YGe3 (Cmcm), -2% uniaxial strain along [010]; DFT (r2SCAN); near-Fermi-level density of states (DOS, window half-width ≈ 0.2 eV) 0.307 states/eV per atom; strain energy per atom 3.484 meV/atom; longitudinal stress in uniaxial tension (+) or compression (−) -2.707 GPa
tetragonal LaCu2Zn2 (I4/mmm, No. 139), +1% biaxial strain in the (110) plane; r²SCAN+D3(BJ); near-Fermi-level density of states (DOS, window half-width ≈ 0.2 eV) 0.625 states/eV per atom; strain energy per atom 0.543 meV/atom; average in-plane normal stress (+ tensile, − compressive) 0.428 GPa
tetragonal Pd5CdP (P4/mmm, No. 123); DFT-LDA; near-Fermi-level density of states (DOS, window half-width ≈ 0.2 eV) 0.379 states/eV per atom
tetragonal Mg4IrCu (I422, No. 97), at 7.5 GPa; vdW-DF3-opt2; near-Fermi-level density of states (DOS, window half-width ≈ 0.2 eV) 0.219 states/eV per atom
tetragonal MnCo5Ni2 (I4/mmm, No. 139), on the lattice of MnCo5Pt2; PBEsol+SOC; near-Fermi-level density of states (DOS, window half-width ≈ 0.2 eV) 1.187 states/eV per atom; highest spin moment of any atom 3.232 μB; largest single-atom μ_orb (magnitude) 0.100 μB
In2Ga3Sb5 (R3m); DFT (PBEsol); near-Fermi-level density of states (DOS, window half-width ≈ 0.2 eV) 0.040 states/eV per atom; shear modulus (VRH average) 24.75 GPa; Hill Young's modulus EH 63.18 GPa; C11 82.59 GPa; C12 30.93 GPa; C13 26.05 GPa
rhombohedral Ti2N (dititanium nitride) (R-3m, No. 166), on the lattice of Hf2N; hybrid DFT (HSE06); near-Fermi-level density of states (DOS, window half-width ≈ 0.2 eV) 0.611 states/eV per atom; mean carrier speed at the Fermi energy 4.030 10⁵ m/s
tetragonal TaCu2Al3 (P4/mmm, No. 123), on the lattice of TaCu2Zn3; DFT (PBEsol); near-Fermi-level density of states (DOS, window half-width ≈ 0.2 eV) 0.353 states/eV per atom; directionally averaged bare plasma frequency 5.096 eV; ab-plane unscreened plasma frequency 5.308 eV; c-axis unscreened plasma energy 4.642 eV; direction-averaged ρλ 12.52 10⁻¹⁶ Ω m²; ρλ figure of merit for basal-plane transport 11.63 10⁻¹⁶ Ω m²
cubic ordered VW0.5Mo0.5 (Fm-3m, No. 225); SCAN; near-Fermi-level density of states (DOS, window half-width ≈ 0.2 eV) 0.738 states/eV per atom; mean carrier speed at the Fermi energy 6.094 10⁵ m/s
orthorhombic NiAg5 (Cmmm, No. 65), +1.5% biaxial strain in the (001) plane; DFT (r2SCAN); near-Fermi-level density of states (DOS, window half-width ≈ 0.2 eV) 0.349 states/eV per atom; strain energy per atom 1.588 meV/atom; average in-plane normal stress (+ tensile, − compressive) 0.987 GPa
trigonal ordered ZrSSe0.5Te0.5 (P3m1, No. 156), +0.5% biaxial strain in the (0001) plane; r²SCAN+D3(BJ); near-Fermi-level density of states (DOS, window half-width ≈ 0.2 eV) 0.224 states/eV per atom; strain energy per atom 0.345 meV/atom; average in-plane normal stress (+ tensile, − compressive) 0.587 GPa
MgScAu2 (P4/mmm); HSE12; near-Fermi-level density of states (DOS, window half-width ≈ 0.2 eV) 0.398 states/eV per atom; mean carrier speed at the Fermi energy 8.363 10⁵ m/s